First-principles data

According to transition-state theory on RPBE//r2SCAN+rVV10, the etch step CHF3(g) → CHF2 (on 3 Ti) + F (on 3 Ti) (CHF3 breaking its C-F bond) on bare TiN(111), ending in Ti (0.93 nm² cell) (remark: not checked against measurements; its electronic state is in doubt; r2SCAN+rVV10's magnetism here may be an artefact) has a log10(rate/s⁻¹) per free site, from the gas at 1 Torr and 25 °C of -11.0, a log10(rate/s⁻¹) per free site, from the gas at 1 Torr and 250 °C of -5.1 and a log10(rate/s⁻¹) per free site, from the gas at 1 Torr and 600 °C of -1.7. At the DFT-r2SCAN level, Co_i in amorphous GeS₂ (charge +1, Fermi level at mid-gap, mean over cells' lowest sites) (remark: not checked against measurements; a learned potential made the glass; the guest binds to a flaw of the glass in some cells; charge or spin leaves the guest in some cells) shows a solution energy relative to bulk Co of 0.29 eV and an E_sol (ref. free Co atom) of -4.33 eV. According to harmonic transition-state theory on r2SCAN+rVV10//rev-vdW-DF2, the surface reaction cyclo[C(CH₃)(NCH₃)N(CH₃)SiH](a) → SiHC(CH₃)(NCH₃)₂(a) on the Co(0001) facet (remark: the same calculation in rev-vdW-DF2 missed its lab check on barriers; its magnetic state may differ from rev-vdW-DF2's; the barrier may be far too high, as the path may not begin at the reactant's lowest pose; only an estimate, as no saddle converged) has a log10(k_−1/s⁻¹), reverse step, T = 300 °C of -2.6. According to PBEsol on HSE06 geometries, the F(O)–F(O) pair in zircon-type ZrSiO₄ (charge +1, spin 1/2, about C2 symmetry, nucleus: Zr with 6 O at 2.14 to 2.33 Å and 2 F at 2.32 Å, with the most spin) (remark: this charge is never the stable one) has a Voronoi spin population of the atom of 0.595 electrons. According to ωB97X-D3(BJ), the ligand-exchange pathway from WCl₆ + GeH₄ to WHCl₅ + GeH₃Cl in the gas phase has a newly formed W–H bond distance in product 1 of 1.65 angstrom, a first-product Mayer bond order for the newly created W–H bond of 0.87, a charge on W in the first product from Hirshfeld population analysis of 0.53 e, a Ge-Cl distance (new bond, second product) of 2.15 angstrom, a Mayer bond order (MBO) of the newly formed Ge–Cl bond in the second product of 1.01 and a Ge Hirshfeld charge (product 2) of 0.33 e. According to PBEsol on HSE06 geometries, the Hf(Si)–Sn(Si) pair in alpha-quartz silica in P3₂21, trigonal (charge +1, spin 1/2, about C1 symmetry, nucleus: Hf with 6 O at 1.89 to 2.76 Å, part of the defect, 2.28 Å from the atom with the most spin) has a Voronoi spin population of the atom of -0.011 electrons. According to ωB97M-V/SMD//B3LYP-D4, the aqueous cleavage of the Si-O bond of Si(OH)3-OGe(OH)3 (a cluster model of SiGe's oxide) by HF with HCl (3 further explicit waters, etchant at 1 mol/L, its parts already together, associative path) (remark: this method missed its lab check) has a largest free energy barrier at 25 °C measured from the reactants or any preceding minimum of 52.2 kJ mol⁻¹ and a lg(k/s⁻¹) per bond from Eyring theory at 25 °C and c(preassociated etchant) = 1 mol/L of 3.7. At the DFT-HSE06 level, an O vacancy with added H near the interface of orthorhombic Hf0.5Zr0.5O2(100) on amorphous SiO2 (3.0 Å into the orthorhombic Hf0.5Zr0.5O2 from interface 1) (remark: one site in one model; includes a wider rearrangement of the stack; not checked against measurements) shows a binding energy (positive if bound) relative to interstitial H 6.2 Å into the orthorhombic Hf0.5Zr0.5O2 (Fermi level at the CBM of orthorhombic Hf0.5Zr0.5O2) of -0.39 eV. According to HSE06 on r2SCAN geometries, an O atom (bonded to 1 In and 3 Zn at 1.98 to 2.20 Å) (the higher in coupling of 2 such) in amorphous indium zinc oxide with an atomic In:Zn ratio of 1:3 (defect-free, quenched sample 7) (remark: such values missed their lab check; a learned potential made the glass) has a nuclear quadrupole coupling constant C_Q of ¹⁷O of 3.69 MHz. At the RPBE + harmonic transition-state theory on rescaled rev-vdW-DF2 geometries and vibrations level, the outward B diffusion step at the Ti₅Si₃(0001) surface terminated by Si and Ti (2.1 B atoms/nm², from its most stable site up to 2.15 Å deep to that on the surface) (remark: not checked against measurements) shows a base-10 logarithm of the rate constant in s⁻¹ at 200 °C of -11.2, a base-10 logarithm of the rate constant in s⁻¹ at 300 °C of -7.0 and a base-10 logarithm of the rate constant in s⁻¹ at 400 °C of -4.0. At the PW6B95-D3(BJ)//ωB97X-D3(BJ) level, the gas-phase ligand exchange Ru(CH2CHCH2)2(cod) + SiH3N(CH3)2 → Ru(CH2CHCH2)(N(CH3)2)(cod) + SiH3CH2CHCH2 (cod: 1,5-cyclooctadiene) (remark: not checked against measurements; part of the path wasn't followed, so the barrier may be higher) shows an enthalpy of activation at 298 K measured from the separated reactants along the singlet path of 172.7 kJ mol⁻¹. According to r2SCAN+rVV10//rev-vdW-DF2, surface-bound Al(CH₂CHCH₂)(C₂H₅)₂ on aluminum-terminated NiAl(100) (remark: the same calculation in rev-vdW-DF2 missed its lab check; some starts fell apart, so it may be short-lived) has an E_ads (negative if bound) of -2.91 eV and a formation energy referenced to solid Al and gas-phase CH₄ and H₂ of 3.87 eV. At the PBE0-D3(BJ)//ωB97X-D3(BJ) level, the gas-phase ion-pair formation e⁻ + NiCl2(tmeda) → NiCl2⁻ + tmeda⁺ + e⁻ (tmeda: tetramethylethylenediamine) (remark: not checked against measurements) shows a thermodynamic threshold energy at 0 K of 6.30 eV. According to harmonic transition-state theory on RPBE//rev-vdW-DF2, the reaction chd* → cyclo[CH2CHCHCHCHCH]* + H* on Rh(111) precovered with 1.9 acac per nm² (1.57 nm² cell, acac: acetylacetonate, chd: 1,3-cyclohexadiene) (remark: may be too fast, as any rise to the separated fragments isn't counted) has a log10 of the forward rate coefficient in s⁻¹ at 200 °C of 9.0, a log10 of the forward rate coefficient in s⁻¹ at 300 °C of 9.7 and a log10 of the forward rate coefficient in s⁻¹ at 400 °C of 10.3. At the DFT (LDA) level, the Ruddlesden-Popper phase Sr₄Hf₃O₁₀ ((001) film at 0% biaxial strain, space group P21/c, the ideal Ruddlesden-Popper cell's axes a ≤ b, single domain at 0 K and fixed strain) (remark: not checked against measurements; the Ruddlesden-Popper cell can't hold tilts that may lower it) shows a lowest principal static dielectric constant of 19.2, a median eigenvalue of the static permittivity tensor ε_s of 24.2 and a max. principal static k-value of 30.0. According to HSE06 on r2SCAN geometries, In2O3 (Ia-3) with S on 4.17% of the O sites (1.9×10²¹ cm⁻³) (periodic array of neutral dopants, at the undoped r2SCAN lattice, no spin-orbit coupling) (remark: not checked against measurements) has a calculated average position of the impurity-derived gap band with respect to the valence band top of 0.27 eV, a calculated offset from the valence band maximum to the bottom of the in-gap dopant band of 0.01 eV, a calculated energy above the VBM of the top of the impurity band in the bandgap of 0.52 eV, an electron occupancy of the impurity band in the bandgap of 100 %, a percentage sulfur character of the dopant-induced band in the gap of 25 % and a projection of the in-gap impurity band onto the atoms adjacent to S of 8 %.